{"compound": "β-SiC", "system": "Na-on-C substitution, defect charge +2, spin moment 1 μ_B, off-site Na configuration, n_def = 1×10²⁰ cm⁻³, scattering by free carriers excluded", "method": "r²SCAN + T-matrix and Boltzmann transport", "remark": "this method missed its lab check on dopants that give free carriers; leaves out scattering by the defect's spin or reorientation; rough, as an atom is too loosely held to be harmonic", "phonon thermal conductivity at 300 K with the defect's mass mismatch but unchanged force constants [W/(m·K)]": 462}
{"compound": "Si vacancy defect near the (111) Si/SiO₂ interface", "system": "site coordinated to 4 Si in the Si layer, 4.9 Å from interface 1, Fermi level at the top of the Si valence band, with respect to elemental Si", "method": "DFT-HSE06", "remark": "one site in one model; the defect moves or rebonds away from this site; not checked against measurements", "formation energy of the -2 charge state [eV]": 5.78}
{"compound": "O vacancy near the interface of amorphous HfO₂ on single-layer MoS₂", "system": "2.1 Å into the amorphous HfO2 from interface 1, total charge +2, reaction: H in the O vacancy + H on a nearby anion → the vacancy + H2", "method": "HSE06+D3(BJ)", "remark": "one path at one site in one model; not checked against measurements", "forward energy barrier [eV]": 0.67, "reverse reaction barrier [eV]": 0.29, "energy of the final state relative to the initial state [eV]": 0.38}
{"compound": "rutile SnO₂", "system": "Ta-on-Sn substitution complexed with a N-on-O substitution, lowest-energy configuration for each charge state", "method": "DD-r²SCAN", "remark": "not checked against measurements", "lowest eigenvalue of the elastic dipole tensor in charge state 0 (positive for lattice expansion) [eV]": -1.2, "intermediate eigenvalue of the elastic dipole tensor in charge state 0 (positive for lattice expansion) [eV]": -0.5, "largest principal value of the elastic dipole tensor in charge state 0 (positive for lattice expansion) [eV]": 2.4}
{"compound": "V-doped InGaZnO₄ (R3m, 11.1% of Zn sites substituted, 1.4×10²¹ cm⁻³)", "system": "Ga and Zn ordered into separate layers, periodic impurities in the neutral charge state, lattice vectors from r2SCAN before doping, SOC off", "method": "HSE06 on r²SCAN geometries", "remark": "this method missed its lab check", "ΔE_BM (pristine host, rigid-band model, equal electron density) [eV]": 1.341, "rigid-band conductivity effective mass of the pure host at the same free-electron density [m₀]": 0.455, "bare plasma frequency ω_p of the pristine host under rigid-band n-type doping to the same carrier density [eV]": 2.03}
{"compound": "HfZrO₄", "space_group": "Pc, No. 7", "system": "S-on-O substitution, O site, 2 Hf + 1 Zr neighbours at a mean 2.11 Å, net moment 0 μB at charge +4 and 1 μB at charge +3, metastable form at charge +4", "method": "DD-r²SCAN", "remark": "it has rearranged away from the named sites; one charge is never the lowest (negative U); the host also self-traps holes; such barriers missed their lab check, and real ones can be far lower", "hole capture barrier E_b (classical, CCD, initial charge state q = +3) [eV]": 0.00, "hole capture barrier from Marcus theory (initial charge state +3) [eV]": 0.00}
{"compound": "alpha-quartz SiO₂", "system": "Sn-on-Si substitution complexed with a F-on-O substitution, net magnetization 0 μB (q = +1), 1 μB (q = 0), metastable geometry for q = +1", "method": "DFT-r2SCAN", "remark": "it has rearranged away from the named sites; this method missed its lab check", "E(+1/0) - E_VBM [eV]": 2.87, "E_CBM - E(+1/0) [eV]": 3.74}
{"compound": "WOF₄* → WOF₃* + F* on Si-terminated tetragonal WSi₂(112) with 14.5 preadsorbed Si atoms/nm²", "system": "surface cell area 1.24 nm²", "method": "harmonic transition-state theory on RPBE//rev-vdW-DF2", "remark": "an adsorbed state may be short-lived; the search may have missed a lower arrangement of the layer; may be too fast, as any rise to the separated fragments isn't counted", "log10 of the rate constant of the forward reaction in s⁻¹ at 200 °C": 7.0, "log10 of the rate constant of the forward reaction in s⁻¹ at 300 °C": 8.0, "log10 of the rate constant of the forward reaction in s⁻¹ at 400 °C": 8.6}